Simulation summary

According to HSE06+D3, ZrCl$_3$ (#193) has a spin moment of Zr of 0.25 μB.